Calculated properties

Q: What does r2SCAN+U give for Li3UO4 (space group I4/mmm)?
A: The O2 release energy is 9.17 eV per molecule and the mass of O2 liberated in step 1 per unit mass of starting material is 2.0 %.